Computed values

aqueous reaction H2O + H16GeSi9 (SMILES [SiH2]1[SiH]2[SiH2][SiH]3[SiH2][SiH]1[SiH2][GeH]([SiH2]2)[SiH2]3) → H18GeOSi9 (SMILES [OH][GeH]1[SiH2][SiH]2[SiH2][SiH]([SiH3])[SiH2][SiH]([SiH2]2)[SiH2]1), un-ionized molecules at 1 M in pure water, without explicit solvation | ωB97M-V/SMD//B3LYP-D4 (remark: checked against only a few measurements) | ΔG of reaction (25 °C): 40.4 kJ mol⁻¹ | electronic reaction energy ΔE: 23.4 kJ mol⁻¹
aqueous reaction with reactants H₂O₂ and GeHF(SiH₃)₂ and products H₂O and GeF(OH)(SiH₃)₂, un-ionized molecules at 1 M in pure water, without explicit solvation | PBE0-D3(BJ)/SMD//B3LYP-D4 (remark: checked against only a few measurements) | ΔG of reaction (25 °C): -366.9 kJ mol⁻¹
the aqueous reaction SiF3(OSiH3) + H2O → SiH3(OH) + SiF3(OH), undissociated molecules at 1 mol/L in pure water, no explicit solvent | ωB97M-V/SMD//B3LYP-D4 (remark: checked against only a few measurements) | ΔG of reaction (25 °C): 1.5 kJ mol⁻¹ | electronic reaction energy ΔE: 16.2 kJ mol⁻¹
aqueous reaction with reactants HF and Si(NH₂)₃(CH₂SiH₃) and products SiH₃(CH₃) and SiF(NH₂)₃, un-ionized molecules at 1 M in pure water, without explicit solvation | PBE0-D3(BJ)/SMD//B3LYP-D4 (remark: checked against only a few measurements; the continuum hydrates HF too weakly) | ΔG of reaction (25 °C): -139.4 kJ mol⁻¹
aqueous reaction C8H24O4Si4 (SMILES C[Si]1(C)O[Si](C)(C)O[Si](C)(C)O[Si](C)(C)O1) + H2O → Si(OH)(CH3)2(OSi(CH3)2(OSi(CH3)2(OSi(OH)(CH3)2))), un-ionized molecules at 1 M in pure water, without explicit solvation | PBE0-D3(BJ)/SMD//B3LYP-D4 (remark: checked against only a few measurements) | ΔG of reaction (25 °C): 28.2 kJ mol⁻¹
aqueous reaction with reactants HF and SiF₂(NHSiH₃)₂ and products SiF₃(NHSiH₃) and SiH₃(NH₂), un-ionized molecules at 1 M in pure water, without explicit solvation | ωB97M-V/SMD//B3LYP-D4 (remark: checked against only a few measurements; the continuum hydrates HF too weakly) | ΔG of reaction (25 °C): -54.6 kJ mol⁻¹ | electronic reaction energy ΔE: -46.4 kJ mol⁻¹
aqueous reaction HF + H16OSi10 (SMILES O[SiH]1[SiH]2[SiH2][SiH]3[SiH2][SiH]([SiH2]2)[SiH2][SiH]1[SiH2]3) → H17FOSi10 (SMILES O[SiH](F)[SiH]1[SiH2][SiH]2[SiH2][SiH2][SiH2][SiH]([SiH2]2)[SiH2]1), un-ionized molecules at 1 M in pure water, without explicit solvation | DLPNO-CCSD(T)/CBS//B3LYP-D4 plus ωB97M-V/SMD solvation (remark: checked against only a few measurements; the continuum hydrates HF too weakly) | ΔG of reaction (25 °C): -83.5 kJ mol⁻¹
reaction of Si(OH)₃(OBF(OH)) with HF in water to yield BF₂(OH) and Si(OH)₄, un-ionized molecules at 1 M in pure water, without explicit solvation | ωB97M-V/C-PCM//B3LYP-D4 (remark: ωB97M-V favors borates' fluorination far too much, to judge by measurements) | ΔG of reaction (25 °C): -11.1 kJ mol⁻¹